Computed values

At the DFT (PBEsol) level, C54 TiSi2 in Fddd (-1.5% uniaxial strain along [010]) shows a longest Si–X distance (X = first-shell neighbor) of 2.760 angstrom and a mean transverse normal strain of 0.105 %. According to DFT (PBEsol), orthorhombic Si2N2O in Cmc21 has a longest Si–X distance (X = first-shell neighbor) of 1.734 angstrom.